DFT results

| Crystal | Case | Method | Remark | Segregation energy from a substitutional site in bulk Ru (negative if bound) [eV] |
|---|---|---|---|---|
| P at the (11-21)[1-100] symmetric tilt grain boundary of hcp Ru | substitutional at a Ru site 0.7 Å from the GB plane, one solute per 0.84 nm² | DFT-r2SCAN | this method missed its lab check | -1.17 |